Simulation summary

r²SCAN run on Ga3Zn2Ag7 (P2/m, #10) finished: ε′(633 nm) = -24, imaginary part of the dielectric function at 633 nm = 15
r²SCAN run on Rh5WZr6 (Immm, #71) finished: E_form = -0.68 eV atom⁻¹
r2SCAN+rVV10 run on In3Y2NdSe6 (C2/m, #12) finished: electron effective mass for density of states calculations = 2.5 m0, NC (300 K) = 9.8e+19 cm^-3, ΔE to next CB = 0.17 eV, effective hole mass = 0.23 m0, density of states effective mass of holes = 0.25 m0, effective DOS Nv (T = 300 K) = 3.2e+18 cm^-3
r2SCAN+U+rVV10 run on VO(SeO3)·H2O (P-1) finished: density of states effective mass of holes = 17 m0, effective DOS Nv (T = 300 K) = 1.8e+21 cm^-3, ΔE to next VB (same spin) = 0.12 eV
r²SCAN run on LaPb2SbO6 (R-3, #148) finished: EFG tensor eigenvalue Vzz for Sb = -3.77 ×10²¹ V/m², Sb quadrupolar asymmetry parameter ηQ = 0.00, abs(CQ) for Sb = 49.4 MHz, highest nuclear quadrupole resonance frequency of antimony = 14.8 MHz, EFG tensor eigenvalue Vzz for O = 6.10 ×10²¹ V/m², O quadrupolar asymmetry parameter ηQ = 0.57
r2SCAN+U run on TiO (titanium(II) oxide) (P-62m, #189) finished: shear modulus = 134 GPa, elastic modulus (E) = 326 GPa, Poisson's coefficient ν = 0.22, mass per unit volume = 5.06 g cm⁻³, bulk modulus under hydrostatic loading = 191 GPa, universal elastic anisotropy index = 0.02; vs experiment: TiO (Fm-3m): density = 4.92 g/cm³ (crystal contains vacancies, below X-ray density, mass and volume)
r2SCAN+rVV10 run on PuPbRb2S4 (P2/m, #10) finished: magnitude of the Pu spin magnetic moment with spin-orbit coupling = 3.85 μ_B
r2SCAN+rVV10 run on C14H22N8O12 (P-1) finished: mean C Bader volume = 9.1 Å3, mean H Bader volume = 4.6 Å3, mean O Bader volume = 16.4 Å3, mean N Bader volume = 8.7 Å3
r²SCAN run on Zn4Ni5Nb (P4/mmm, #123) finished: mean atomic volume = 12.1 A^3/atom
r2SCAN shifted to the HSE06 gap run on Sb4O5Br2 (P21/c, #14) finished: zero-frequency electronic refractive index = 2.20, ε∞ = 4.84, real part of the complex refractive index at 589 nm = 2.31, Δn (long-wavelength limit) = 0.110, birefringence Δn at 589 nm = 0.136, V-number = 15
r²SCAN run on Co2GdSiC (Cmcm, #63) finished: total magnetic moment per atom = 0.00 Bohr magnetons per atom
r²SCAN run on Ta4GaSiC2 (P-6m2) (remark: metallic, and in good metals electrons carry most of the heat) finished: K/G = 2.00, speed of longitudinal sound waves = 5.39 km s⁻¹, speed of sound (transverse waves) = 2.95 km s⁻¹, mean sound speed = 3.29 km s⁻¹, θ_Debye = 407 K, lower limit of lattice thermal conductivity = 1.1 W m-1 K-1
r²SCAN run on Sn2Cu2ScY (P3m1, #156) (remark: metallic, and in good metals electrons carry most of the heat) finished: K/G = 1.48, speed of longitudinal sound waves = 4.96 km s⁻¹, speed of sound (transverse waves) = 2.96 km s⁻¹, mean sound speed = 3.27 km s⁻¹, θ_Debye = 357 K, lower limit of lattice thermal conductivity = 0.81 W m-1 K-1
r²SCAN run on TaLiTeO6 (R3, #146) finished: occupation n_2p per O atom = 5.0, normalized first moment of the occupied O 2p projected density of states about the VBM = -2.20 eV
r2SCAN+U+rVV10 run on ordered Rb1.5Na0.5CoCl4 (P-3m1, #164) finished: mean atomic volume = 28.6 A^3/atom
r²SCAN run on Sr3PuRe2N8 (P-3m1) finished: ⟨q_Bader⟩(Sr) = 1.59 e, ⟨q_Bader⟩(Pu) = 2.18 e, ⟨q_Bader⟩(Re) = 2.25 e, ⟨q_Bader⟩(N) = -1.43 e
r²SCAN run on Pt4IrRh3 (I4/mmm, #139) (remark: metallic, and in good metals electrons carry most of the heat) finished: K/G = 2.43, speed of longitudinal sound waves = 4.94 km s⁻¹, speed of sound (transverse waves) = 2.55 km s⁻¹, mean sound speed = 2.85 km s⁻¹, θ_Debye = 348 K, lower limit of lattice thermal conductivity = 0.94 W m-1 K-1
HSE run on Ir3Si5 (P21/c, #14) finished: theoretical electronic band gap = 1.50 eV; vs experiment: band gap = 1.2 eV (monoclinic, 300 K, indirect)
r2SCAN+rVV10 run on PdCs4As2S8 (P-1, #2) finished: hole effective mass mh* at 11° from [010] = 2.8 m0, m* of holes at 8° from the c-axis = 7.5 m0, hole effective mass at 13° from the a* axis = 10 m0
r²SCAN run on In4AgMg2Ca (R-3m, #166) finished: ⟨q_Bader⟩(Ca) = 1.31 e, ⟨q_Bader⟩(Mg) = 1.40 e, ⟨q_Bader⟩(Ag) = -0.38 e, ⟨q_Bader⟩(In) = -0.93 e
r²SCAN run on Pu3InCs2O12 (R-3m, #166) finished: E_form = -2.41 eV atom⁻¹
r2SCAN+U run on CrUMoO6 (P-31c) finished: hole effective mass in the ab plane = 5.0 m0, hole effective mass along the c axis = 2.6 m0
r2SCAN+rVV10 run on TaFrCl6 (C2/c, #15) finished: NN Ta–Cl separation = 2.36 angstrom, NN Fr–Cl separation = 3.59 angstrom
r²SCAN run on Ni2NdSi2 (I4/mmm, #139) finished: colour parameter L* = 66, CIELAB a* = 8, CIELAB b* = -3, C* (CIELAB color) = 9
r²SCAN run on AgCrTeO6 (Cc) finished: elastic tensor component C46 = -2.4 GPa
r²SCAN run on OsScLi2O6 (P21/c, #14) finished: total magnetic moment per atom = 0.10 Bohr magnetons per atom
r²SCAN run on TiRhSn (P-62m) finished: spectral position of the reflectivity minimum = 430 nm, dip reflectance = 51 %
r²SCAN run on TiPbSiO5 (C2/c, #15) finished: theoretical direct band gap = 2.35 eV, theoretical band-gap energy (incl. SOC) = 2.28 eV
r²SCAN run on Mn4AlGeC2 (P-6m2) finished: total magnetic moment per atom = 0.00 Bohr magnetons per atom
r²SCAN run on Zn10Ni2Y (Fmmm, #69) finished: Y 4d projected DOS at the Fermi level (states/eV per Y atom) = 1.12, Ni 3d projected DOS at the Fermi level (states/eV per Ni atom) = 0.61, Zn 3d projected DOS at the Fermi level (states/eV per Zn atom) = 0.010
r2SCAN+rVV10 run on TlZnInCl6 (P312) finished: mean atomic volume = 27.9 A^3/atom
r2SCAN+rVV10 run on LaGeSb (Cmcm, #63) finished: E_form = -0.95 eV atom⁻¹